Relaxed structures from a DFT study of Cr on Al's site at the threading edge (a-type) dislocation in AlN (P63mc)

They can include metastable forms and reference structures, such as a clean host or a free molecule. Learned potentials proposed many of the starting structures, and made any amorphous part.

The defect in the perfect supercell (Al335CrN336, charge -2, net moment 5 μB), relaxed in r2SCAN:
672
Lattice="17.088 -18.8346 0 20.1949 18.8346 0 0 0 9.9566" pbc="T T T"
Cr 17.088 -17.038 0.066
N 15.527 -14.332 1.877
N 18.649 -14.332 1.877
N 21.758 -14.344 1.874
N 10.867 -11.655 1.882
N 23.309 -11.654 1.883
N 13.97 -11.647 1.88
N 17.088 -11.65 1.874
N 20.206 -11.646 1.881
N 9.317 -8.967 1.885
N 12.422 -8.962 1.884
N 15.533 -8.964 1.883
N 18.643 -8.963 1.883
N 21.754 -8.962 1.885
N 24.859 -8.966 1.886
N 7.767 -6.279 1.885
N 10.872 -6.275 1.886
N 13.98 -6.275 1.886
N 17.088 -6.275 1.886
N 20.196 -6.275 1.887
N 23.304 -6.275 1.887
N 26.41 -6.277 1.887
N 29.515 -6.28 1.886
N 6.216 -3.591 1.883
N 9.322 -3.587 1.885
N 12.428 -3.587 1.887
N 15.535 -3.587 1.888
N 18.642 -3.587 1.888
N 21.748 -3.586 1.888
N 24.855 -3.587 1.888
N 27.961 -3.588 1.886
N 31.066 -3.592 1.883
N 1.564 -0.912 1.877
N 4.668 -0.901 1.874
N 7.772 -0.897 1.883
N 10.877 -0.897 1.886
N 13.983 -0.897 1.888
N 17.088 -0.897 1.889
N 20.194 -0.897 1.889
N 23.3 -0.897 1.889
N 26.406 -0.897 1.887
N 29.511 -0.898 1.883
N 32.614 -0.902 1.874
N 35.718 -0.912 1.877
N 3.125 1.792 1.877
N 6.23 1.798 1.881
N 9.329 1.795 1.885
N 12.432 1.794 1.888
N 15.536 1.793 1.889
N 18.641 1.793 1.889
N 21.746 1.793 1.889
N 24.851 1.793 1.888
N 27.953 1.794 1.885
N 31.052 1.797 1.88
N 34.157 1.792 1.877
N 7.776 4.488 1.883
N 10.879 4.485 1.887
N 13.983 4.483 1.889
N 17.088 4.482 1.889
N 20.194 4.482 1.889
N 23.299 4.483 1.888
N 26.403 4.484 1.886
N 29.507 4.487 1.883
N 32.613 4.49 1.874
N 9.326 7.177 1.886
N 12.43 7.174 1.888
N 15.535 7.172 1.888
N 18.641 7.171 1.888
N 21.747 7.171 1.888
N 24.852 7.173 1.887
N 27.957 7.176 1.885
N 10.876 9.866 1.887
N 13.981 9.862 1.887
N 17.087 9.86 1.887
N 20.194 9.859 1.886
N 23.301 9.861 1.886
N 26.407 9.863 1.886
N 15.532 12.548 1.885
N 18.64 12.547 1.883
N 21.748 12.547 1.883
N 24.857 12.549 1.884
N 17.083 15.231 1.881
N 20.194 15.236 1.874
N 23.306 15.231 1.88
N 17.088 -17.041 2.167
Al 13.991 -15.253 2.451
Al 20.184 -15.253 2.451
Al 17.088 -15.245 2.472
Al 12.429 -12.559 2.467
Al 15.533 -12.557 2.458
Al 18.642 -12.557 2.458
Al 21.746 -12.56 2.468
Al 10.874 -9.867 2.473
Al 13.979 -9.866 2.472
Al 17.088 -9.872 2.469
Al 20.196 -9.867 2.472
Al 23.302 -9.867 2.474
Al 26.409 -9.866 2.476
Al 9.319 -7.174 2.475
Al 12.426 -7.175 2.475
Al 15.534 -7.179 2.474
Al 18.641 -7.179 2.475
Al 21.749 -7.175 2.476
Al 24.856 -7.175 2.476
Al 27.964 -7.174 2.476
Al 4.658 -4.485 2.472
Al 7.763 -4.483 2.474
Al 10.871 -4.484 2.476
Al 13.98 -4.486 2.476
Al 17.087 -4.487 2.477
Al 20.195 -4.486 2.477
Al 23.303 -4.484 2.477
Al 26.411 -4.483 2.476
Al 29.519 -4.483 2.474
Al 3.105 -1.794 2.458
Al 6.208 -1.791 2.469
Al 9.317 -1.792 2.474
Al 12.426 -1.794 2.477
Al 15.534 -1.796 2.478
Al 18.641 -1.796 2.478
Al 21.749 -1.795 2.478
Al 24.857 -1.793 2.477
Al 27.966 -1.792 2.474
Al 31.075 -1.791 2.469
Al 34.177 -1.794 2.458
Al 1.555 0.896 2.472
Al 4.66 0.898 2.458
Al 7.766 0.898 2.472
Al 10.874 0.897 2.476
Al 13.981 0.896 2.478
Al 17.088 0.895 2.479
Al 20.195 0.895 2.479
Al 23.302 0.896 2.478
Al 26.409 0.897 2.476
Al 29.516 0.898 2.472
Al 32.623 0.898 2.458
Al 35.728 0.896 2.472
Al 6.21 3.588 2.468
Al 9.319 3.587 2.474
Al 12.427 3.587 2.477
Al 15.534 3.586 2.478
Al 18.641 3.586 2.479
Al 21.748 3.587 2.478
Al 24.856 3.587 2.477
Al 27.964 3.588 2.474
Al 31.073 3.588 2.467
Al 7.766 6.278 2.473
Al 10.874 6.278 2.476
Al 13.981 6.277 2.478
Al 17.088 6.277 2.478
Al 20.195 6.278 2.478
Al 23.302 6.278 2.477
Al 26.409 6.278 2.475
Al 29.517 6.278 2.473
Al 12.428 8.968 2.477
Al 15.535 8.969 2.477
Al 18.642 8.969 2.476
Al 21.748 8.969 2.476
Al 24.855 8.969 2.476
Al 27.962 8.968 2.475
Al 13.982 11.659 2.476
Al 17.089 11.66 2.474
Al 20.195 11.66 2.473
Al 23.301 11.66 2.473
Al 26.408 11.659 2.475
Al 15.536 14.349 2.472
Al 18.643 14.353 2.467
Al 21.746 14.353 2.467
Al 20.195 17.053 2.451
N 13.971 -15.241 4.349
N 20.205 -15.241 4.349
N 20.195 17.029 4.349
N 17.088 -15.199 4.381
N 12.422 -12.551 4.367
N 21.755 -12.55 4.367
N 15.528 -12.536 4.358
N 18.648 -12.536 4.358
N 10.871 -9.862 4.373
N 13.977 -9.856 4.372
N 17.088 -9.858 4.37
N 20.199 -9.856 4.372
N 23.306 -9.861 4.374
N 26.411 -9.864 4.376
N 9.32 -7.174 4.375
N 12.426 -7.17 4.375
N 15.534 -7.171 4.374
N 18.642 -7.171 4.375
N 21.751 -7.17 4.376
N 24.857 -7.173 4.376
N 27.962 -7.176 4.376
N 4.665 -4.493 4.371
N 7.769 -4.486 4.374
N 10.874 -4.483 4.375
N 13.981 -4.483 4.376
N 17.088 -4.483 4.377
N 20.195 -4.482 4.377
N 23.302 -4.482 4.377
N 26.408 -4.484 4.376
N 29.513 -4.487 4.375
N 3.121 -1.809 4.358
N 6.219 -1.797 4.37
N 9.324 -1.794 4.374
N 12.429 -1.793 4.377
N 15.535 -1.794 4.378
N 18.641 -1.794 4.378
N 21.748 -1.793 4.378
N 24.853 -1.794 4.377
N 27.959 -1.795 4.375
N 31.063 -1.797 4.371
N 34.162 -1.809 4.358
N 1.595 0.873 4.381
N 4.68 0.893 4.358
N 7.777 0.896 4.372
N 10.879 0.897 4.376
N 13.984 0.896 4.378
N 17.089 0.896 4.378
N 20.194 0.896 4.378
N 23.299 0.896 4.378
N 26.403 0.896 4.376
N 29.505 0.896 4.372
N 32.602 0.892 4.358
N 35.688 0.873 4.381
N 6.222 3.59 4.367
N 9.326 3.588 4.374
N 12.431 3.587 4.377
N 15.536 3.586 4.378
N 18.641 3.586 4.378
N 21.747 3.586 4.378
N 24.852 3.586 4.377
N 27.956 3.588 4.374
N 31.061 3.589 4.367
N 7.772 6.281 4.373
N 10.877 6.278 4.376
N 13.982 6.276 4.377
N 17.088 6.275 4.378
N 20.194 6.275 4.378
N 23.3 6.276 4.377
N 26.405 6.277 4.375
N 29.511 6.28 4.372
N 12.428 8.967 4.377
N 15.534 8.965 4.377
N 18.641 8.964 4.376
N 21.747 8.965 4.376
N 24.854 8.966 4.375
N 27.96 8.968 4.375
N 13.979 11.655 4.375
N 17.086 11.653 4.374
N 20.194 11.653 4.373
N 23.302 11.654 4.373
N 26.41 11.656 4.374
N 15.529 14.341 4.372
N 18.639 14.341 4.367
N 21.75 14.342 4.367
Al 17.088 -17.041 4.869
Al 15.53 -14.344 4.946
Al 18.646 -14.344 4.946
Al 1.556 -0.904 4.946
Al 35.727 -0.904 4.946
Al 3.114 1.795 4.946
Al 34.168 1.795 4.946
Al 21.743 -14.353 4.953
Al 10.876 -11.661 4.961
Al 13.982 -11.66 4.958
Al 17.088 -11.667 4.958
Al 20.193 -11.66 4.959
Al 23.3 -11.661 4.961
Al 9.32 -8.969 4.964
Al 12.427 -8.969 4.963
Al 15.535 -8.973 4.962
Al 18.64 -8.973 4.962
Al 21.748 -8.97 4.963
Al 24.855 -8.969 4.965
Al 7.765 -6.277 4.964
Al 10.872 -6.278 4.964
Al 13.98 -6.28 4.965
Al 17.087 -6.282 4.965
Al 20.194 -6.281 4.965
Al 23.303 -6.278 4.966
Al 26.41 -6.278 4.966
Al 29.517 -6.277 4.965
Al 6.21 -3.585 4.961
Al 9.317 -3.586 4.964
Al 12.426 -3.588 4.965
Al 15.534 -3.59 4.966
Al 18.641 -3.59 4.967
Al 21.749 -3.589 4.967
Al 24.857 -3.587 4.966
Al 27.965 -3.586 4.965
Al 31.073 -3.585 4.962
Al 4.653 -0.893 4.957
Al 7.762 -0.895 4.962
Al 10.871 -0.897 4.965
Al 13.98 -0.898 4.967
Al 17.087 -0.899 4.968
Al 20.195 -0.899 4.968
Al 23.303 -0.898 4.967
Al 26.411 -0.897 4.965
Al 29.52 -0.895 4.962
Al 32.629 -0.893 4.958
Al 6.212 1.793 4.958
Al 9.319 1.794 4.964
Al 12.427 1.793 4.966
Al 15.534 1.792 4.968
Al 18.641 1.792 4.968
Al 21.748 1.793 4.968
Al 24.856 1.793 4.966
Al 27.963 1.794 4.964
Al 31.071 1.793 4.958
Al 7.764 4.483 4.961
Al 10.873 4.484 4.965
Al 13.98 4.484 4.967
Al 17.088 4.484 4.968
Al 20.195 4.484 4.968
Al 23.302 4.484 4.967
Al 26.41 4.484 4.965
Al 29.519 4.483 4.961
Al 32.628 4.482 4.953
Al 9.32 7.175 4.964
Al 12.427 7.175 4.966
Al 15.534 7.175 4.967
Al 18.641 7.175 4.967
Al 21.748 7.175 4.966
Al 24.856 7.175 4.965
Al 27.963 7.174 4.964
Al 10.874 9.866 4.966
Al 13.981 9.866 4.966
Al 17.088 9.866 4.965
Al 20.195 9.867 4.965
Al 23.301 9.866 4.964
Al 26.409 9.866 4.964
Al 15.535 12.557 4.963
Al 18.642 12.559 4.961
Al 21.748 12.559 4.961
Al 24.854 12.557 4.963
Al 17.088 15.249 4.959
Al 23.301 15.249 4.958
Al 20.195 15.253 4.953
N 17.088 -17.041 6.789
N 15.509 -14.337 6.826
N 18.667 -14.337 6.826
N 1.551 -0.925 6.827
N 35.731 -0.925 6.827
N 3.131 1.81 6.827
N 34.152 1.81 6.826
N 21.763 -14.341 6.851
N 10.867 -11.654 6.86
N 13.975 -11.652 6.856
N 17.088 -11.659 6.858
N 20.201 -11.651 6.857
N 23.309 -11.654 6.86
N 9.317 -8.966 6.863
N 12.424 -8.964 6.862
N 15.534 -8.966 6.861
N 18.642 -8.966 6.862
N 21.753 -8.963 6.863
N 24.859 -8.966 6.864
N 7.766 -6.278 6.864
N 10.873 -6.276 6.864
N 13.981 -6.276 6.864
N 17.088 -6.276 6.864
N 20.196 -6.276 6.865
N 23.304 -6.275 6.865
N 26.41 -6.277 6.865
N 29.515 -6.279 6.865
N 6.215 -3.589 6.861
N 9.321 -3.587 6.864
N 12.428 -3.587 6.865
N 15.535 -3.587 6.866
N 18.641 -3.587 6.867
N 21.748 -3.587 6.867
N 24.855 -3.587 6.866
N 27.961 -3.588 6.864
N 31.067 -3.59 6.862
N 4.66 -0.896 6.858
N 7.769 -0.897 6.861
N 10.876 -0.897 6.865
N 13.982 -0.897 6.867
N 17.088 -0.897 6.867
N 20.194 -0.897 6.867
N 23.3 -0.897 6.867
N 26.407 -0.897 6.865
N 29.513 -0.898 6.862
N 32.623 -0.897 6.858
N 6.223 1.796 6.857
N 9.327 1.795 6.863
N 12.431 1.794 6.866
N 15.536 1.793 6.867
N 18.641 1.792 6.868
N 21.746 1.793 6.867
N 24.851 1.793 6.866
N 27.955 1.794 6.863
N 31.059 1.795 6.857
N 7.776 4.488 6.86
N 10.879 4.485 6.865
N 13.983 4.483 6.867
N 17.088 4.482 6.867
N 20.194 4.482 6.867
N 23.299 4.483 6.866
N 26.404 4.484 6.864
N 29.507 4.487 6.86
N 32.608 4.493 6.851
N 9.325 7.177 6.864
N 12.43 7.174 6.866
N 15.535 7.172 6.867
N 18.641 7.171 6.866
N 21.747 7.171 6.866
N 24.853 7.173 6.865
N 27.958 7.176 6.863
N 10.876 9.866 6.865
N 13.981 9.863 6.865
N 17.087 9.86 6.865
N 20.194 9.86 6.864
N 23.301 9.861 6.864
N 26.407 9.864 6.864
N 18.64 12.547 6.86
N 21.749 12.547 6.86
N 15.532 12.55 6.863
N 24.856 12.551 6.862
N 17.084 15.238 6.857
N 20.194 15.23 6.851
N 23.305 15.238 6.856
Al 13.984 -15.248 7.438
Al 17.088 -15.249 7.419
Al 20.192 -15.248 7.438
Al 12.429 -12.558 7.446
Al 21.746 -12.558 7.447
Al 1.551 0.898 7.42
Al 35.731 0.898 7.42
Al 6.211 3.587 7.447
Al 31.072 3.587 7.447
Al 18.642 14.353 7.447
Al 21.747 14.353 7.447
Al 20.195 17.044 7.438
Al 15.533 -12.572 7.456
Al 18.642 -12.572 7.456
Al 10.874 -9.866 7.451
Al 13.98 -9.87 7.451
Al 17.088 -9.877 7.451
Al 20.195 -9.87 7.451
Al 23.302 -9.866 7.452
Al 26.409 -9.866 7.454
Al 9.319 -7.174 7.453
Al 12.426 -7.176 7.453
Al 15.534 -7.18 7.453
Al 18.641 -7.18 7.454
Al 21.749 -7.176 7.454
Al 24.856 -7.175 7.455
Al 27.964 -7.174 7.455
Al 4.656 -4.482 7.451
Al 7.762 -4.481 7.453
Al 10.871 -4.484 7.454
Al 13.98 -4.487 7.455
Al 17.087 -4.488 7.455
Al 20.195 -4.487 7.456
Al 23.303 -4.485 7.455
Al 26.412 -4.483 7.455
Al 29.52 -4.481 7.453
Al 3.092 -1.786 7.456
Al 6.203 -1.788 7.451
Al 9.315 -1.792 7.453
Al 12.425 -1.795 7.455
Al 15.533 -1.796 7.456
Al 18.641 -1.796 7.457
Al 21.749 -1.795 7.456
Al 24.858 -1.793 7.455
Al 27.967 -1.792 7.454
Al 31.079 -1.788 7.451
Al 34.19 -1.786 7.456
Al 4.646 0.906 7.456
Al 7.763 0.899 7.451
Al 10.872 0.897 7.454
Al 13.98 0.896 7.456
Al 17.088 0.895 7.457
Al 20.195 0.895 7.457
Al 23.302 0.896 7.456
Al 26.41 0.897 7.454
Al 29.52 0.899 7.451
Al 32.636 0.906 7.456
Al 9.319 3.587 7.452
Al 12.427 3.587 7.455
Al 15.534 3.586 7.457
Al 18.641 3.586 7.457
Al 21.748 3.587 7.456
Al 24.856 3.587 7.455
Al 27.964 3.587 7.452
Al 7.766 6.277 7.451
Al 10.873 6.278 7.454
Al 13.981 6.277 7.456
Al 17.088 6.278 7.456
Al 20.195 6.278 7.456
Al 23.302 6.278 7.455
Al 26.409 6.278 7.454
Al 29.517 6.277 7.45
Al 12.428 8.969 7.455
Al 15.535 8.969 7.455
Al 18.641 8.969 7.454
Al 21.748 8.969 7.454
Al 24.855 8.969 7.454
Al 27.962 8.969 7.453
Al 13.982 11.66 7.454
Al 17.089 11.66 7.452
Al 20.195 11.661 7.451
Al 23.301 11.66 7.452
Al 26.407 11.66 7.453
Al 15.539 14.353 7.451
N 17.088 -15.04 9.235
N 1.73 0.794 9.236
N 35.552 0.794 9.236
N 13.959 -15.234 9.333
N 20.217 -15.234 9.333
N 12.414 -12.547 9.346
N 15.509 -12.526 9.35
N 18.667 -12.526 9.35
N 21.762 -12.546 9.346
N 13.972 -9.851 9.35
N 17.088 -9.859 9.349
N 20.204 -9.851 9.35
N 4.667 -4.499 9.349
N 3.12 -1.831 9.349
N 6.218 -1.796 9.349
N 31.064 -1.797 9.349
N 34.162 -1.831 9.35
N 4.698 0.904 9.35
N 7.784 0.898 9.35
N 29.498 0.897 9.35
N 32.584 0.904 9.35
N 6.229 3.595 9.346
N 31.054 3.594 9.346
N 15.527 14.335 9.35
N 18.639 14.333 9.346
N 21.749 14.334 9.346
N 20.195 17.016 9.333
N 10.868 -9.86 9.351
N 23.308 -9.859 9.352
N 26.412 -9.863 9.354
N 9.319 -7.173 9.353
N 12.424 -7.168 9.353
N 15.534 -7.171 9.353
N 18.642 -7.171 9.353
N 21.752 -7.168 9.354
N 24.858 -7.172 9.354
N 27.963 -7.175 9.354
N 7.768 -4.485 9.352
N 10.874 -4.482 9.354
N 13.981 -4.482 9.355
N 17.088 -4.483 9.355
N 20.195 -4.482 9.355
N 23.303 -4.482 9.355
N 26.408 -4.484 9.355
N 29.514 -4.487 9.353
N 9.324 -1.794 9.353
N 12.429 -1.793 9.355
N 15.535 -1.794 9.356
N 18.641 -1.794 9.356
N 21.747 -1.793 9.356
N 24.853 -1.793 9.355
N 27.959 -1.794 9.353
N 10.882 0.897 9.354
N 13.984 0.896 9.356
N 17.089 0.896 9.357
N 20.194 0.896 9.357
N 23.298 0.896 9.356
N 26.401 0.896 9.354
N 9.329 3.589 9.352
N 12.432 3.587 9.355
N 15.536 3.586 9.356
N 18.641 3.585 9.357
N 21.746 3.586 9.356
N 24.851 3.586 9.355
N 27.954 3.589 9.352
N 7.776 6.283 9.351
N 10.878 6.279 9.354
N 13.983 6.276 9.356
N 17.088 6.275 9.356
N 20.194 6.275 9.356
N 23.299 6.275 9.355
N 26.404 6.278 9.354
N 29.507 6.282 9.35
N 12.428 8.967 9.355
N 15.534 8.964 9.355
N 18.64 8.963 9.354
N 21.747 8.963 9.354
N 24.854 8.965 9.354
N 27.959 8.969 9.353
N 20.194 11.649 9.351
N 13.978 11.653 9.353
N 17.086 11.651 9.352
N 23.303 11.651 9.352
N 26.41 11.654 9.352
Al 15.549 -14.369 9.922
Al 18.626 -14.369 9.922
Al 21.746 -14.351 9.93
Al 10.872 -11.659 9.939
Al 13.975 -11.656 9.936
Al 17.088 -11.678 9.927
Al 20.201 -11.656 9.937
Al 23.303 -11.659 9.939
Al 9.319 -8.968 9.942
Al 12.425 -8.967 9.941
Al 15.534 -8.975 9.938
Al 18.641 -8.975 9.939
Al 21.751 -8.967 9.941
Al 24.857 -8.968 9.943
Al 7.765 -6.276 9.942
Al 10.871 -6.276 9.942
Al 13.98 -6.28 9.942
Al 17.087 -6.282 9.943
Al 20.195 -6.281 9.943
Al 23.303 -6.277 9.944
Al 26.411 -6.277 9.944
Al 29.518 -6.277 9.943
Al 6.208 -3.584 9.938
Al 9.317 -3.586 9.942
Al 12.426 -3.588 9.943
Al 15.534 -3.59 9.944
Al 18.641 -3.59 9.945
Al 21.749 -3.589 9.945
Al 24.857 -3.587 9.944
Al 27.966 -3.586 9.942
Al 31.075 -3.584 9.939
Al 1.544 -0.874 9.922
Al 4.644 -0.887 9.927
Al 7.761 -0.894 9.938
Al 10.871 -0.897 9.943
Al 13.98 -0.898 9.945
Al 17.087 -0.899 9.946
Al 20.195 -0.899 9.946
Al 23.303 -0.898 9.945
Al 26.411 -0.896 9.943
Al 29.522 -0.894 9.939
Al 32.639 -0.887 9.927
Al 35.739 -0.874 9.922
Al 3.082 1.791 9.922
Al 6.219 1.797 9.937
Al 9.323 1.794 9.942
Al 12.428 1.793 9.944
Al 15.534 1.792 9.946
Al 18.641 1.792 9.946
Al 21.748 1.793 9.946
Al 24.854 1.793 9.944
Al 27.96 1.794 9.942
Al 31.063 1.797 9.937
Al 34.201 1.791 9.922
Al 7.768 4.486 9.939
Al 10.874 4.484 9.943
Al 13.981 4.483 9.945
Al 17.088 4.483 9.946
Al 20.195 4.483 9.946
Al 23.301 4.484 9.945
Al 26.408 4.484 9.943
Al 29.515 4.486 9.939
Al 32.625 4.483 9.93
Al 9.322 7.176 9.943
Al 12.428 7.175 9.944
Al 15.534 7.174 9.945
Al 18.641 7.174 9.945
Al 21.748 7.174 9.944
Al 24.855 7.174 9.944
Al 27.961 7.175 9.942
Al 10.875 9.867 9.944
Al 13.981 9.865 9.944
Al 17.088 9.865 9.943
Al 20.195 9.865 9.943
Al 23.301 9.865 9.943
Al 26.408 9.865 9.943
Al 15.534 12.553 9.941
Al 18.642 12.555 9.939
Al 21.747 12.555 9.939
Al 24.855 12.554 9.941
Al 17.088 15.24 9.937
Al 20.195 15.25 9.93
Al 23.302 15.24 9.936
